DFT results

| crystal | space group | system | theory | remark | result |
|---|---|---|---|---|---|
| Bi5 Fe2 O12 | C2/m, #12 | - | r2SCAN+U | - | shear modulus μ 42 GPa; Young's modulus 114 GPa |
| LaPtSbO6 | P312 | - | DFT (r2SCAN) | - | volumetric mass density 7.30 g cm⁻³; formation energy with respect to competing phases -30 meV atom⁻¹; energy of cohesion 5.20 eV atom⁻¹ |
| orthorhombic ZnGeN2 | Pna21 | interstitial O | r2SCAN, against HSE06's band edges | - | donor ionisation energy (EC − ED) 1.89 eV; acceptor transition level relative to the valence band maximum 2.69 eV; deepest defect level measured from the nearest band edge 1.36 eV |
| O14 Sn1 Ti3 Y4 | R-3m, #166 | - | DFT (r2SCAN) | - | ε∞ (r2SCAN) 4.96 |
| Cr2 Si6 V1 | C222, #21 | - | DFT (r2SCAN) | - | volumetric mass density 5.01 g cm⁻³; formation energy with respect to competing phases 25 meV atom⁻¹; energy of cohesion 4.71 eV atom⁻¹; total density of states (TDOS) at EF 0.25 per eV per atom |
| Ge1 Li2 Te4 Zn1 | I-4, #82 | - | HSE06+D3 | - | calculated band gap 1.7 eV |
| Ag2 Ge1 Hg1 Te4(105) slab | I-42m, #121 | - | r2SCAN+rVV10 | perhaps lowered by a distortion | surface energy per unit area 0.4 J/m² |
| C2 Nb1 Ti3 | R-3m, #166 | ion: H, by: interstitial, directions: 1 | r2SCAN (on a learned potential's structures, which DFT didn't relax again where its forces were small, with any size correction from that potential's own relaxations) | - | Em (H_i, lowest-barrier path) 0.56 eV |